Computed values

* BaTi2Nb2O6 (P4/mmm): r2SCAN+U Im ε_inter at ħω = 3 eV 6.1, Im ε_inter at ħω = 5 eV 5.7
* La4Sb2Te (#122): r2SCAN+rVV10 Im ε_inter at ħω = 3 eV 7.8, Im ε_inter at ħω = 5 eV 8.2
* Ca3LaIr2 (#12): r²SCAN Im ε_inter at ħω = 0.5 eV 52, Im ε_inter at ħω = 0.75 eV 43, Im ε_inter at ħω = 1 eV 31, Im ε_inter at ħω = 1.25 eV 23, Im ε_inter at ħω = 1.5 eV 19, Im ε_inter at ħω = 2 eV 15
* La2Ni6GaSi (#12): r²SCAN Im ε_inter at ħω = 3 eV 10, Im ε_inter at ħω = 5 eV 7.2